First-principles data

* interstitial H near SiO<sub>2</sub> on polar GaN faces, 1.8 Å into the amorphous SiO2 from interface 1, the Ga face, (0001), of GaN against SiO2, bonded to 1 O at charge +1, bonded to 1 Si at charge -1: HSE06 (remark: one site in one model; shallow levels aren't counted; includes a wider rearrangement of the stack; its depth differs with its charge) stable charge state at the VBM of GaN 1 e, q(E<sub>F</sub> = E<sub>CBM</sub>), GaN -1 e
* O vacancy plus N close to the interface between Al<sub>2</sub>SiO<sub>5</sub> and the (0001) face of GaN, 0.8 Å into the amorphous Al2SiO5 from interface 1, the Ga face, (0001), of GaN against Al2SiO5: HSE06 (remark: one site in one model; shallow levels aren't counted) stable charge state at the VBM of GaN 2 e, q(E<sub>F</sub> = E<sub>CBM</sub>), GaN -1 e
* V_N–F complex near the Si<sub>3</sub>N<sub>4</sub>/polar GaN interface, 3.9 Å into the GaN from interface 1, the Ga face, (0001), of GaN against Si3N4: r2SCAN (remark: one site in one model; shallow levels aren't counted) stable charge state at the VBM of GaN 2 e, q(E<sub>F</sub> = E<sub>CBM</sub>), GaN 0.00 e
* Ga vacancy point defect near the junction of GaN(0001) and Al<sub>0.5</sub>Ga<sub>0.5</sub>N lattice-coherent with it in the plane, 6.2 Å into the GaN from interface 1, the Ga face, (0001), of GaN against Al0.5Ga0.5N, at a site bonded to 4 N: HSE06 (remark: one site in one model; shallow levels aren't counted; the defect moves or rebonds away from this site) stable charge state at the VBM of GaN 4 e, q(E<sub>F</sub> = E<sub>CBM</sub>), GaN -3 e